First-principles data

crystal & symmetry & system & functional & remark & result \\
\hline
SnPdLu & P$\bar{6}$2m, No. 189 & r2SCAN structure & HSE06 hybrid DFT & - & areal ballistic conductance for transport normal to the (0001) plane 0.510 ×10¹⁵ S/m²; areal ballistic conductance for transport normal to the (10$\bar{1}$0) plane 0.197 ×10¹⁵ S/m²; areal ballistic conductance for transport normal to the (11$\bar{2}$0) plane 0.191 ×10¹⁵ S/m²; areal ballistic conductance for transport normal to the (10$\bar{1}$1) plane 0.467 ×10¹⁵ S/m² \\
low-density a-InGaZnO$_4$ model with ρ = 5.24 g·cm⁻³ & - & Zn atom (bonded to 4 O at 1.95 to 2.03 Å), defect-free, quenched sample 5 & r2SCAN meta-GGA & such values missed their lab check; a learned potential made the glass & ⁶⁷Zn C_Q -13.0 MHz; asymmetry η$_Q$ of the quadrupole coupling tensor 0.79 \\
thermal ALD of CoAl on Al/Co-terminated CoAl(110) from Co(acac)3, then Al(N(CH3)2)3, then H2 & - & doses: 10 Pa for 2 s then 100 Pa for 10 s then 100 Pa for 10 s, with 5 s purges, acac: acetylacetonate & a mean-field microkinetic model on optB88-vdW//rev-vdW-DF2 (worse than guessing on published processes) & this model missed its lab check; the model has no sink for the precursor's carbon, so any that stays limits growth; the cycles deposit an excess of the co-reactant's metal, with solid Al2O3 favoured; not yet steady & net areal density of Al atoms added per cycle at 300 °C 2.2 atoms/nm²; net areal density of Co atoms added per cycle at 300 °C 0.056 atoms/nm² \\
H-doped SnO$_2$ (P42/mnm, 2.08% of O sites substituted, 1.1×10²¹ cm⁻³) & - & periodic array of neutral dopants, at the undoped r2SCAN lattice, no spin-orbit coupling & r2SCAN meta-GGA & not checked against measurements & band velocity at the Fermi surface normalized to the undoped band's (corrected for the dopant array's band folding) 0.73; fraction of spectral weight remaining in the unfolded band at the Fermi surface (FS) 73 %; projection of the band onto H atoms at the Fermi surface 0.7 %; replaced-atom character of the undoped band at the Fermi surface 1.0 % \\
Cu$_2$O(100) with bridging OH at an areal density of 5.6/nm², standing in for copper's native oxide & - & reaction [C6H6N]* + Ru(EtCp)2 → EtCp* + [C6H6N]Ru(EtCp) (Ru(EtCp)2 = bis(ethylcyclopentadienyl)ruthenium) at a full inhibitor layer of aniline (bound by aniline + OH* → C6H6N* + H2O; 4.2 per nm²), 1.43 nm² cell, gas at 10 Pa & transition-state theory on r2SCAN+rVV10 & not checked against measurements; a surface atom is drawn up, over an unknown barrier; from a constrained structure, not a true saddle; with estimated vibrations & log10 of the pre-exponential factor for the reaction from the adsorbed state in s⁻¹ at 250 °C 14.0; log k (base 10, k in s⁻¹) for the surface reaction from the adsorbed state at 250 °C -37.8 \\
the gas-phase oxidative addition Ir(MeCp) + HI → IrH(MeCp)I & - & - & ωB97M-V//ωB97X-D3(BJ) & this method missed its lab check on activation energies; strong spin-orbit coupling is left out & activation enthalpy ΔH‡ at 298 K for the triplet pathway from isolated reactants -100.2 kJ/mol \\
amorphous SiO2 with 4.1 OH per nm² & - & reaction O-H* + Ru(cymene)(chd) → O-Ru(chd)(cymene·H)* (Ru(cymene)(chd) = (1,3-cyclohexadiene)(p-cymene)ruthenium) at a full inhibitor layer of (dimethylamino)trimethylsilane (bound by SiMe3(NMe2) + H* → SiC3H9* + C2H7N; 2.8 per nm²), 1.45 nm² cell, gas at 10 Pa & transition-state theory on HSE06-D3(BJ)//r2SCAN+rVV10 & not checked against measurements; from a constrained structure, not a true saddle; includes a rearrangement of the surface; one patch of a glass that a learned potential made; the final products' energy is unknown; the slab has a lower form; with estimated vibrations & log10 of the net rate per site in s⁻¹ at 150 °C, ignoring competing reactions -52.4; log10 of the net rate per site in s⁻¹ at 250 °C, ignoring competing reactions -42.9; log10 of the net rate per site in s⁻¹ at 350 °C, ignoring competing reactions -36.5 \\
Cl adsorbed on clean Si(100)-p(2×2) with tilted dimers, 5.1 atoms/nm² & - & removal of one surface atom as SiCl(g), 1.18 nm² cell & HSE06//r2SCAN+rVV10 & not checked against measurements; an upper bound & removal energy at the easiest site found, with any ligands taken from the surface 5.92 eV \\
rhodium aluminide & Pm$\bar{3}$m, No. 221 & substrate-free layer, 0.42 nm thick, parallel to the (110) plane, 2 atomic layers & r2SCAN meta-GGA & not checked against measurements & per-atom excess energy E$_{exc}$ vs. bulk (0 K) 0.852 eV/atom; effective surface energy γ$_{eff}$ at 0 K (excess energy per nominal area) 2.18 J/m² \\
XeF$_2$/Ir(111), clean surface & - & coverage 0.98 per nm², reacted: split into Xe (on Ir) and 2 × F (on Ir), 2 Xe-F bonds opened & r2SCAN+rVV10 & - & shortest Xe_ads–Ir_surf bond distance 3.01 Å; shortest F_ads–Ir_surf bond distance 1.94 Å \\
an adlayer of (CH3)3CN on Si-terminated hexagonal MoSi2(10-11) & - & 1.07 nm² cell & rev-vdW-DF2 & the surface itself rearranges; a forced packing, past saturation & φ (coverage 4.7 nm⁻²) 3.58 eV; q$_{Bader}$ per adsorbate (average, 4.7 nm⁻²) -1.39 e \\
the reactant complex of the gas-phase oxidative addition Ru(chd)(CO)2 + Si2H6 → Ru(SiH3)2(chd)(CO)2 & - & singlet; chd: 1,3-cyclohexadiene & PBE0-D3(BJ)//ωB97X-D3(BJ) & not checked against measurements & H(298 K) − ΣH(free reactants, 298 K) -120.3 kJ/mol \\
gaseous TaH2⁻ & - & triplet, anion of: tantalum dihydride & r2SCAN-D4//ωB97X-D3(BJ) & the singlet is spin-contaminated, so the true gap is probably about twice this; a ground state's spin is unsure & ΔE$_{elec}$(singlet − triplet) 0.09 eV \\
In-Ga-Zn oxide (amorphous, 1:3:6 metal atomic ratio) & - & Ga atom (with a share of the trapped electrons; neighbours O at 1.90, 1.92 and 1.92 Å; nearest metal Zn at 2.45 Å; 1.6 Å from the defect) at an O vacancy (charge 0; the missing O was bonded to 1 Ga and 2 Zn; nearest metals Zn at 1.6 Å, Ga at 1.6 Å, Zn at 2.2 Å, Zn at 2.6 Å and Ga at 3.3 Å) & HSE06 on r2SCAN geometries & such values missed their lab check; a learned potential made the glass & C_Q (e²qQ/h) of ⁷¹Ga -24.0 MHz; asymmetry η$_Q$ of the quadrupole coupling tensor 0.23 \\
gas-phase formation of W(C$_2$H$_5$)F$_5$ and Al(C$_2$H$_5$)$_2$F from WF$_6$ and Al(C$_2$H$_5$)$_3$ via ligand exchange & - & - & ωB97X-D3(BJ) & - & bond length r(W–F) (reactant 1, reacting bond) 1.84 Å; MBO(W–F) for the reacting bond in the first reactant 1.09; Hirshfeld stockholder charge of the first reactant's tungsten atom 0.99 e; d(Al–C) of the reacting bond in the second reactant 1.96 Å; MBO(Al–C) for the reacting bond in the second reactant 1.03; Hirshfeld atomic charge q(Al) in the second reactant 0.57 e \\
cation-codoped polar orthorhombic Hf$_{0.5}$Zr$_{0.5}$O$_2$ containing Ge (3.12% of cation sites) and Ti (3.12% of cation sites) & - & stress-free, one quasi-random Hf15Zr15GeTiO64 cell, single domain, axis 1 the long one and 3 along the polarization as counted from fluorite & HSE06 hybrid DFT & not checked against measurements & elastic constant C$_{44}$ 86 GPa; elastic constant C$_{55}$ 64 GPa; elastic constant C$_{66}$ 110 GPa \\
Ni(CH2CHCH2)Cp adsorbed on Al/Ni-terminated NiAl(110) precovered with 12.8 Al per nm² & - & 0.94 nm² cell & optB88-vdW//rev-vdW-DF2 & the same calculation in rev-vdW-DF2 missed its lab check on clean surfaces; it binds differently on the clean surface & ΔE$_{ads}$ relative to the clean surface (positive = weaker adsorption) -0.18 eV \\
second transition state in the aqueous cleavage of the Si-Si bond of SiH(SiH3)2-SiH3 (a cluster model of silicon) by HO2⁻ (keeping its O-O bond) & - & 3 further explicit waters, etchant at 1 mol/L, associative path; at this point: Si-Si breaks and H transfer & ωB97M-V/SMD//B3LYP-D4 & - & Si-Si Wiberg bond order (bond to the leaving group) 0.46; intrinsic atomic orbital partial charge on the central silicon atom 0.52 e; IAO atomic charge on the departing Si atom -0.02 e \\
hydroxylated m-HfO$_2$($\bar{1}$11) with terminal and bridging OH coverages of 2.3 and 2.3 nm⁻² & - & O atom (in C9H21HfO3; bonded to C and Hf, and to Hf of the surface; one of 2 alike) of the adsorbed product of the step O-H* + Hf(OiPr)4 → O-Hf(OiPr)3* + iPrOH, coverage 0.76 per nm² & r2SCAN+rVV10 & the product may have lower forms & O–C bond length 1.45 Å; O–Hf bond length 2.05 Å; O–Hf bond length to the surface 2.25 Å; vertical distance above the highest heavy atom of the adsorbate-free surface 0.4 Å \\
an interstitial O2 molecule in amorphous In-Ga-Zn oxide (In:Ga:Zn = 5:1:6) & - & - & r2SCAN meta-GGA & a learned potential made the glass; not checked against measurements, and a related check on crystals missed & standard deviation over sites beside voids of the effective correlation energy U 0.27 eV \\
P–O hydrolysis of PO(OH)$_2$-OPO(OH)$_2$ (PSG cluster model) in pure water & - & 3 further explicit waters, in pure water, direct path with no adduct & ωB97M-V/SMD//B3LYP-D4 & this method missed its lab check & gas-phase electronic contribution to ΔG‡ at 25 °C 157.5 kJ/mol; implicit-solvent correction to the activation free energy at 25 °C -51.7 kJ/mol; contribution of the zero-point energy change to the free energy of activation at 25 °C -3.5 kJ/mol; thermal correction to ΔH‡ at 25 °C (ZPE not included) -1.3 kJ/mol; −TΔS‡ at 25 °C 2.3 kJ/mol \\
wurtzite Al0.75Sc0.25N with Hf on 8.33% of the cation sites and C on 8.33% of the anion sites & - & stress-free, one quasi-random Al32Sc12Hf4C4N44 cell, uniform polarization reversal through the layered hexagonal structure & DFT-LDA & not checked against measurements & energy barrier to polarisation reversal, ΔE$_b$ 59.4 meV per formula unit; ΔE between final and initial polarization states, E$_{final}$ − E$_{initial}$, with dopants kept on their original sites 17.9 meV per formula unit; P$_s$ along c (ΔP/2) 99.9 μC/cm2 \\
t-Hf$_{0.5}$Zr$_{0.5}$O$_2$:Sr (P42/nmc) with 6.25% Sr on the cation sublattice and 3.12% charge-compensating V_O on the O sublattice & - & stress-free, one quasi-random Hf15Zr15Sr2O62 cell & DFT (PBEsol) & not checked against measurements; the tetragonal cell is distorted, and is tetragonal only on average & ε$_∞$ (mean) 5.21 \\
adsorbate-free Re(0001) & - & reaction MoCl5 → MoCl4* + Cl* (dissociative adsorption), 1.05 nm² cell & r2SCAN+rVV10 & this method missed its lab check on barriers; no saddle was found; the barrier from the intact adsorbed state is unknown & barrier height with respect to the start of the path 0.00 eV \\
perovskite (SrTiO$_3$)_8 containing 4 substitutional Ca at Sr positions & - & one quasi-random cell, (001) film at +2% biaxial strain, space group Pm, pseudocubic axes a ≤ b & DFT-LDA & not checked against measurements; the perovskite cell's tilts and polarity may come from its cation order; for one orientation of the dopants; omits the quantum motion that keeps real SrTiO3 non-polar; includes local shifts around the defects & avg. Ti polar shift ∥ a 0.167 Å; polar displacement parallel to b averaged over titanium sites 0.089 Å; mean polar displacement Δ_Ti along c 0.000 Å \\
amorphous Ga-Zn oxide (Ga:Zn = 1:5) & - & Ga atom (bonded to 4 O; 3.65 Å from the defect) at an O vacancy holding one H (charge +1; as H on metal; the missing O was bonded to 1 Ga and 3 Zn; nearest metals Zn at 1.5 Å, Zn at 2.1 Å, Zn at 2.1 Å, Ga at 2.4 Å and Zn at 3.4 Å) & LAK on r2SCAN geometries & such values missed their lab check; a learned potential made the glass; the sign means little, as η is near 1 & C_Q (e²qQ/h) of ⁷¹Ga -5.6 MHz \\
Si-doped rutile TiO$_2$ (1 Si replacing Ti in 8 formula units) & - & (001) film at +2% biaxial strain, space group C2, the ideal rutile cell's axes a ≤ b & r2SCAN+rVV10 & not checked against measurements; functionals disagree on how polar it is; the cell is polar, so this may be a frozen ferroelectric's response; undoped rutile TiO2 comes out much too soft; includes local shifts around the defects & P$_{ion}$ (formal charges) 6.0 μC/cm2 \\
SiCl$_3$F_ads → SiCl$_2$F_ads + Cl_ads on silicon-terminated NbSi$_2$(10$\bar{1}$2) & - & - & rev-vdW-DF2 & this method missed its lab check & intrinsic activation energy of the surface step, from the adsorbed reactant 0.52 eV; E$_{TS}$ relative to the gas-phase reactant 0.13 eV \\
the gas-phase dissociative electron attachment e⁻ + HfHF2 → HfF2 + H⁻ & - & - & CCSD(T)//ωB97X-D3(BJ) & not checked against measurements; the spin-orbit correction may lower a closed shell slightly too much & thermochemical threshold at 0 K 2.08 eV \\
gas-phase reaction e + ZnCl(NSi$_2$H$_6$) → Zn(NSi$_2$H$_6$) + Cl⁺ + 2e & - & - & PBE0-D3(BJ)//ωB97X-D3(BJ) & not checked against measurements & thermochemical threshold at 0 K 17.43 eV \\
SiMe3(OMe) adsorbed on amorphous Al2O3 with 7.2 OH per nm² & - & coverage 0.90 per nm², intact & r2SCAN+rVV10 & one small patch, and a learned potential made the glass; the surface is metastable, as it has a lower form & E$_{def}$(surface) 0.55 eV; adsorbate preparation energy 0.23 eV; interaction energy of the deformed adsorbate and surface -1.97 eV; nonlocal dispersion contribution to the adsorption energy -0.42 eV \\
aqueous conversion of [Zn(C6H5O2)(H2O)4]⁺ (octahedral, singlet, ligand bound by 1 phenolic O and 1 phenolic OH, protonated at coordinated phenolic O) to [Zn(C6H5O2)(H2O)3]⁺ (trigonal bipyramidal, singlet, ligand bound by 1 phenolic O and 1 phenolic OH, protonated at coordinated phenolic O) & - & balanced by liquid water; ligand, in any protonation state: catecholate & r2SCAN-D4/SMD//B3LYP-D4 with no outer waters & not checked against measurements & ΔG⦵ at 25 °C 9.5 kJ/mol \\